clean Si0.25Ge0.75(001)-2×1, band of the Si-H stretch of SiH bonded to two Ge and Si (one mode per cell) at the reacting site after the step Si2H6(g) → Si2H5* + H* (at the two atoms of one dimer (bare Si and bare Si)), 2.5 nm² cell by rev-vdW-DF2 (remark: the product may have lower forms) -> ⟨d⟩ of the stretching bonds 1.508 angstrom
Si(100)-(2×1), with one H on each dimer atom, band of the C-H stretch of CH bonded to two C and Ru (5 modes per cell) at the reacting site after the step Si-H* + RuCp2 → Si-Ru(C5H5)* + CpH, 1.2 nm² cell by rev-vdW-DF2 (remark: the product may have lower forms) -> ⟨d⟩ of the stretching bonds 1.089 angstrom
a-SiO2 (4.1 OH/nm²), band of the antisymmetric C-H stretch of CH3 bonded to N (mixed with the antisymmetric C-H stretch of CH3 bonded to Si; the lower in wavenumber of 2 such; one mode per cell) at the reacting site before the step O-H* + O-SiMe2(NMe2)* → (O)2SiMe2* + HNMe2 (earlier: SiMe2(NMe2)2 binds at O-H and loses NMe2 as HNMe2), 1.5 nm² cell by PBEsol (remark: one small patch, and a learned potential made the glass) -> ⟨d⟩ of the stretching bonds 1.103 angstrom
amorphous Si3N4 with 4.3 F and 4.3 NH per nm², band of the antisymmetric Si-N stretch of NH bonded to two Si (mixed with the bend of NH bonded to two Si; one mode per cell), 1.2 nm² cell by r2SCAN+rVV10 (remark: one small patch, and a learned potential made the glass) -> ⟨d⟩ of the stretching bonds 1.686 angstrom, Cartesian spring constant between the bonded atoms along the internuclear axis 23.4 eV/Å², fraction of the band's vibrational character from the assigned motion 58 %